Calculated properties

| Crystal | Theory | r(Co···P) of the scissile bond in the transition structure [Å] | Rigid-slab imaginary frequency at the first-order saddle point, given as a positive number [cm-1] | net adsorbate charge at the transition state from Bader analysis [e] | ZPE correction to the forward barrier [eV] |
|---|---|---|---|---|---|
| splitting of CoH(PF3)4* into CoH(PF3)3* + PF3* on the mixed cobalt/silicon-terminated CoSi2(110) surface | rev-vdW-DF2 | 3.48 | 50 | -0.28 | -0.10 |